Calculated properties

A bismuth atom occupying a selenium lattice site in orthorhombic diantimony triselenide (Pnma) (4c site, 3-fold coordinated by antimony, average site–Sb distance 2.87 Å) was studied in r²SCAN+rVV10, where its nearest-neighbour Bi–Se distance, charge state +1 equals 2.78 Å, its Bi dopant offset from the lattice site at q = +1 equals 0.73 Å, its nearest-neighbour Bi–Sb distance, charge state -1 equals 2.93 Å and its Bi dopant offset from the lattice site at q = -1 equals 0.23 Å.